Calculated properties

[PBE0-D3(BJ) on r²SCAN+rVV10 geometries] SiO2 glass, one He atom, in the ring of 7 Si and 7 O forming one cell's limiting constriction, whose centre lies 2.12 Å from the nearest atom of the undistorted network, shortest contact 2.35 Å for He···O (remark: not checked against measurements; a learned potential made the glass): bottleneck energy of the easiest permeation path through the glass, relative to the permeant in vacuum = 0.17 eV, overall diffusion barrier along the optimal minimum-energy path (MEP) through the glass, referenced to the lowest-energy site = 0.23 eV